Calculations on Pd5Sr (space group P6/mmm, hexagonal) with DFT (LDA) yield a shear modulus G of 61 GPa and a Young's modulus E of 161 GPa.
With DFT-r2SCAN, we obtain for Ni2TaGa (space group Fm-3m) a shear modulus G of 51 GPa and a Young's modulus E of 142 GPa.
With r²SCAN+U, we obtain for TiFeO3 (space group Cc, monoclinic) a shear modulus G of 73 GPa and a Young's modulus E of 192 GPa.
Calculations on Rh7Nb3 (space group C2/m, monoclinic) with r²SCAN+rVV10 yield a shear modulus G of 128 GPa and a Young's modulus E of 331 GPa.
With DFT-r2SCAN, we obtain for InZr (space group P4/mmm, tetragonal) a shear modulus G of 55 GPa and a Young's modulus E of 140 GPa.
With DFT-r2SCAN, we obtain for Cu3Au-type Pt3Ni a shear modulus G of 95 GPa and a Young's modulus E of 254 GPa.
Calculations on Ag2CdO4 (space group I41/a) with DFT-r2SCAN yield a shear modulus G of 45 GPa and a Young's modulus E of 121 GPa.
Calculations on ReSbO6 (space group P2_1/m, monoclinic) with r²SCAN+rVV10 yield a shear modulus G of 97 GPa and a Young's modulus E of 209 GPa.
With DFT-r2SCAN, we obtain for Cu3O2 (space group R-3m, rhombohedral) a shear modulus G of 12 GPa and a Young's modulus E of 35 GPa.
With DFT-r2SCAN, we obtain for BaMg2As2O8 (space group R-3, rhombohedral) a shear modulus G of 47 GPa and a Young's modulus E of 114 GPa.
Calculations on Nb25Ba4O40 (space group P2/m, monoclinic) with DFT-r2SCAN yield a shear modulus G of 87 GPa and a Young's modulus E of 226 GPa.
With DFT-r2SCAN, we obtain for Au5MgNa (space group I-4m2, tetragonal) a shear modulus G of 31 GPa and a Young's modulus E of 83 GPa.
With DFT-r2SCAN, we obtain for In8Ag3Ca3 (space group Immm, orthorhombic) a shear modulus G of 30 GPa and a Young's modulus E of 77 GPa.
With r²SCAN+rVV10, we obtain for ordered Ga1.5Al0.5O3 (space group R-3, rhombohedral) a shear modulus G of 117 GPa and a Young's modulus E of 302 GPa.
Calculations on Al3Gd (space group Pm-3m, cubic) with DFT-r2SCAN yield a shear modulus G of 72 GPa and a Young's modulus E of 166 GPa.
With DFT-r2SCAN, we obtain for half-Heusler CoMnSb (space group F-43m, cubic) a shear modulus G of 61 GPa and a Young's modulus E of 153 GPa.